First-principles data

According to transition-state theory on rev-vdW-DF2//r2SCAN+rVV10, the reaction Mo(CO)6 → MoC6O6(NH2)* (in which the surface's Si-N bond parts, with what it took from the surface in brackets) at a full inhibitor layer of acetic acid (bound by AcOH + NH2* → C2H3O2* + NH3; 4.3 per nm²), less one molecule per cell, on a-Si3N4 surface bearing 4.3 NH2 groups and 4.3 NH groups per nm² (supercell area 1.16 nm², p_gas = 10 Pa) (remark: not checked against measurements; its edge-sharing tetrahedra may be unusually reactive; one patch of a glass that a learned potential made; the slab has a lower form; with estimated vibrations) has a log10 of the rate constant of the reaction from the adsorbed state in s⁻¹ (250 °C) of -2.5.

According to transition-state theory on ωB97M-V//r2SCAN+rVV10, the reaction O-H* + HfCp(NMe2)3 → O-Hf(C5H5)(NMe2)2* + HNMe2 (HfCp(NMe2)3 = (cyclopentadienyl)tris(dimethylamido)hafnium) at a full inhibitor layer of isopropanol (bound by iPrOH + OH* → C3H7O* + H2O; 5.0 per nm²) on amorphous HfO2 with 6.7 OH per nm² (1.19 nm² cell, gas at 10 Pa) (remark: not checked against measurements; a surface atom is drawn up, over an unknown barrier; from a constrained structure, not a true saddle; one patch of a glass that a learned potential made; with estimated vibrations) has a log10 of the rate constant of the reaction from the adsorbed state in s⁻¹ (250 °C) of -55.4.

According to transition-state theory on rev-vdW-DF2//r2SCAN+rVV10, the reaction [CHO2]* + HfCp(NMe2)3 → NMe2* + [CHO2]Hf(C5H5)(NMe2)2 (HfCp(NMe2)3 = (cyclopentadienyl)tris(dimethylamido)hafnium) at a full inhibitor layer of HCOOH (bound by HCOOH + OH* → CHO2* + H2O; 4.1 per nm²), less one molecule per cell, on amorphous SiO2 surface with an OH density of 4.1 nm⁻² (supercell area 1.45 nm², p_gas = 10 Pa) (remark: not checked against measurements; from a constrained structure, not a true saddle; one patch of a glass that a learned potential made; the slab has a lower form; with estimated vibrations) has a log10 of the rate constant of the reaction from the adsorbed state in s⁻¹ (250 °C) of 1.9.

According to transition-state theory on optB88-vdW//r2SCAN+rVV10, the reaction Hf(NMe2)4 → C8H23HfN4* + H* (by C-H scission; Hf(NMe2)4 = tetrakis(dimethylamido)hafnium) at a full inhibitor layer of ethanol (bound by EtOH → C2H5O* + ½ H2; 4.7 per nm²), less one molecule per cell, on bare Cu(111) (1.48 nm² cell, gas at 10 Pa) (remark: not checked against measurements; from a constrained structure, not a true saddle; the inhibitors move aside, over an unknown barrier; with estimated vibrations) has a log10 of the rate constant of the reaction from the adsorbed state in s⁻¹ (250 °C) of 0.9.